Calculated properties

GeLaSi in P63/mmc, no. 194 by PBEsol → E_f -0.68 eV atom⁻¹